Computed values

| crystal | system | method | atomic charge of the reacting I atom at the transition state from Bader analysis [e] |
|---|---|---|---|
| Mo(110) + 3.6 I nm⁻² (terrace) | etch step *MoI2 + *I → MoI3(g) (the Mo is an adatom, and takes I from the terrace), 1.12 nm² supercell | r2SCAN+rVV10 | -0.46 |